Simulation summary

orthorhombic (oIII, Pca2_1) ZrO₂ with 3.12% of its oxygen sites left vacant without charge compensation, film orientation: (001), biaxial strain: 0%, cell: Zr₃₂O₆₂ | LDA (remark: not checked against measurements) | mean static dielectric constant at fixed strain: 24.5 | low-frequency dielectric constant along the growth direction at constant strain: 25.3 | direction-averaged optical permittivity: 6.09 | clamped static relative permittivity along a (long axis): 21.8 | constant-strain static dielectric constant, b-axis component: 26.5 | static relative permittivity εr along the polar c-axis at constant strain: 25.3